First-principles data

1. intermetallic NpGa₂ (P6₃/mmc): r2SCAN meta-GGA formation energy -0.55 eV per atom
2. titanium platinum antimonide Ti₃Pt₄Sb₄ (R3m): r2SCAN meta-GGA formation energy -0.75 eV per atom
3. ordered Na₀.₅Li₀.₅VO₂ (Cm): r2SCAN+U formation energy -2.37 eV per atom
4. scandium molybdenum aluminum carbide Sc₂Mo₂AlC₃ (P6₃/mmc): r2SCAN meta-GGA formation energy -0.39 eV per atom